First-principles data

Within r2SCAN+D3(BJ), Sn3SiS4Se4 [P-3m1, no. 164] is found to have a conduction-band effective mass of 0.47 m₀.
Within PBEsol, titanium orthosilicate (TiSiO4) [C2, no. 5] (+2% biaxial strain in the (010) plane, other dimensions held) (remark: doubtful) is found to have a conduction-band effective mass of 2.02 m₀.
Mg4SSeTe2 [Imm2, no. 44] was studied in GLLB-SC, where its conduction-band effective mass equals 0.32 m₀.
Zn5MgO6 [Cm, no. 8] was studied in PBE+D3, where its conduction-band effective mass equals 0.20 m₀.
Within PBEsol, TlAlF4 [I4/mcm] is found to have a conduction-band effective mass of 0.54 m₀.
Within MS2, ordered Sn0.25Ge0.75O2 [Immm, no. 71] is found to have a conduction-band effective mass of 0.20 m₀.
BaPbTi2O6 [P4/mmm] (on the lattice of BaPbSn2O6) was studied in r2SCAN (remark: doubtful), where its conduction-band effective mass equals 0.76 m₀.
Within PBE+D3(BJ), selenium disulphide (SeS2) [C2, no. 5] (remark: doubtful) is found to have a conduction-band effective mass of 0.84 m₀.
Within PBEsol, ordered Sc0.75In0.25N [R-3m, no. 166] (-1.5% uniaxial strain along [0001]) is found to have a conduction-band effective mass of 0.42 m₀.
Within PBE, NbBiLi2O6 [R3, no. 146] is found to have a conduction-band effective mass of 0.72 m₀.
Within PBE, CaMnF4 [I4/mcm] is found to have a conduction-band effective mass of 0.97 m₀.
silicon(IV) oxide (SiO2) [P6322, no. 182] (-0.75% biaxial strain in the (11-20) plane) was studied in PBE, where its conduction-band effective mass equals 0.56 m₀. Experiment gives SiO2 (amorphous) an electron mass of 0.5 m_e (film, tunnelling effective mass, thermally grown thin oxide, Fowler-Nordheim tunnelling).
AlB3N2P2 [P3m1, no. 156] was studied in LDA, where its conduction-band effective mass equals 0.42 m₀.
Al2KRbCl8 [Cmmm, no. 65] was studied in PBEsol, where its conduction-band effective mass equals 0.48 m₀.
Within vdW-DF2, ZnCd4MgS6 [P3m1, no. 156] (+2.4% biaxial strain in the (10-10) plane, other dimensions held) is found to have a conduction-band effective mass of 0.15 m₀.
Hf2SrBaO6 [Cmmm, no. 65] was studied in PBEsol, where its conduction-band effective mass equals 0.48 m₀.
Within r2SCAN, AlIn3P4 [P-43m] is found to have a conduction-band effective mass of 0.14 m₀.
Within PBE, GaB3P4 [P-43m] is found to have a conduction-band effective mass of 0.25 m₀.
ScGaO3 [P3m1, no. 156] was studied in r2SCAN, where its conduction-band effective mass equals 0.35 m₀.
3C-carborundum [F-43m, no. 216] was studied in PBE+D3, where its conduction-band effective mass equals 0.29 m₀. When it is measured, the electron mass is 0.31 m_e (zincblende).
Al2BiLaO6 [P42/mcm, no. 132] was studied in PBE, where its conduction-band effective mass equals 0.47 m₀.
Al4GeSiS10 [Pmn21] was studied in LDA, where its conduction-band effective mass equals 0.32 m₀.
GeZrO4 [Cmmm, no. 65] was studied in PBE, where its conduction-band effective mass equals 0.36 m₀.
Within TASK, cubic BaZrO3 [Pm-3m] is found to have a conduction-band effective mass of 0.52 m₀.